AlB2-type chromium diboride
functional: MACE-MPA-0 (machine-learned potential)
lowest optical-branch frequency at the BZ center (negative for an imaginary mode): 372.7 cm^-1